First-principles data

Compound & Symmetry & System & experiment & Functional & Result \\
\hline
titanium(III) bromide & - & tellurium on the bromine site (TeBr) in a sheet, Te doping level: 16.7% & - & DFT-PBE & lattice constant a 6.547 Å; height between the outermost atoms 3.401 Å; mean distance from the doped site to its 2 nearest neighbours 2.631 Å; change in area per atom 1.463 % \\
rhombohedral Ga₂AsBr & R3m & -0.5% biaxial strain in the (0001) plane, indexed on the ordered cell & - & rev-vdW-DF2 & lattice constant a 4.024 Å; lattice constant c 24.02 Å \\
CdSiN2 & R3m & - & - & DFT-PBE & lattice constant a 3.167 Å; lattice constant c 17.30 Å \\
cubic BaPtP & P2₁3 & - & a = 6.533 Å (SrSi2-type derivative) & DFT-PBEsol & lattice constant a 6.502 Å \\